Task: estimate the r²SCAN result for the (113) facet of NiW3B3 in Cmcm, No. 63 (no spin).
Answer: γ_surf 2.99 J m-2

Q: What does HSE give for orthorhombic ZnSiN2?
A: The calculated lowest direct bandgap is 5.16 eV.

Task: estimate the r²SCAN result for a neutral Zn vacancy in Zn21S20 in Cm.
Answer: net magnetic moment of the vacancy supercell relative to the pristine supercell 0.00 μ_B

Task: estimate the HSEsol result for MgCaLi3PN4 in P2_1/m, No. 11.
Answer: total magnetic moment per atom 0.00 μ_B/atom